EuIrAl$_3$ (space group I4mm)
functional: DFT (r2SCAN)
mass density: 7.12 g cm⁻³
energy of cohesion: 4.65 eV per atom
total density of states (TDOS) at E$_F$: 0.69 per eV per atom

KCaCl$_3$ (space group R$\bar{3}$)
functional: DD-r2SCANH
calculated band gap: 9.21 eV

Pb$_2$(BF$_4$)F$_3$ (space group P3)
functional: DFT (PBE)
calculated band gap: 5.09 eV

TiNi$_4$B$_2$ (space group P4$_2$/mnm)
functional: a learned potential, on a structure that the potential relaxed and DFT didn't
volume of the MLFF-optimized structure without DFT optimization: 9.83 Å³ per atom
formation energy from a machine-learning potential on its own relaxed structure without DFT relaxation: -0.369 eV per atom
ML-potential decomposition energy (negative if stable, structure relaxed by the potential and not by DFT): 148 meV/atom